Calculated properties

Crystal	Space group	Theory	Remark	Energy of formation [eV/atom]
CaRh2GaSi	I4mm	LAK	-	-0.87
LiCu2SbS4	I-4	optB86b-vdW	-	-0.53
Ni2Ru3	R-3m	rev-vdW-DF2	doubtful: it includes the strain energy of another functional's geometry	0.16
K3Tl2InO6	C2/m	r2SCAN+D3(BJ)-ATM	-	-1.44
Na3Cl2Br	P-3m1	HSE06 hybrid DFT	-	-1.86
Pd2Ga3	P-3m1	RPA@r2SCAN	-	-0.57
Ti2Rh	I4/mmm	PET-OMat-S (machine-learned potential)	-	-0.61
TaWSiC3	P3m1	PET-OMat-S (machine-learned potential)	-	0.21